{"compound": "BaRuGa3", "space_group": "Pm-3m", "system": "(210) surface", "method": "GGA-PBEsol", "E_surf [J m-2]": 1.20}
{"compound": "pyrochlore Ta₂Ca₂O₇ (110) surface", "method": "r²SCAN", "remark": "may be polar", "E_surf [J m-2]": 1.69}
{"compound": "In₃ZnBa (110) surface", "space_group": "#107", "method": "r²SCAN", "E_surf [J m-2]": 0.72}
{"compound": "InPd₂Gd₂ (221) surface", "space_group": "#127", "method": "r²SCAN", "E_surf [J m-2]": 1.20}
{"compound": "ordered Ga₀.₇₅Al₀.₂₅N (013) surface", "space_group": "#6", "method": "r²SCAN+rVV10", "E_surf [J m-2]": 2.31}
{"compound": "GaCaBaF₇ (111) surface", "space_group": "#13", "method": "r²SCAN", "E_surf [J m-2]": 0.45}
{"compound": "Ta₈ScLa₇O₈N₁₆ (01-1) surface", "space_group": "#1", "method": "r²SCAN", "E_surf [J m-2]": 1.53}
{"compound": "Y₂CTe (21-30) surface", "space_group": "#194", "method": "r²SCAN", "E_surf [J m-2]": 0.90}
{"compound": "GaNi₂ (11-23) surface", "space_group": "#194", "system": "spin-unpolarized", "method": "r²SCAN", "E_surf [J m-2]": 2.02}
{"compound": "SnW₃₁ (311) surface", "space_group": "#225", "method": "r²SCAN", "E_surf [J m-2]": 3.81}
{"compound": "ReCrTa₂ (331) surface", "space_group": "#225", "system": "spin-unpolarized", "method": "r²SCAN", "E_surf [J m-2]": 3.48}
{"compound": "YScO₄ (001) surface", "space_group": "#8", "method": "r²SCAN", "remark": "may be polar", "E_surf [J m-2]": 1.46}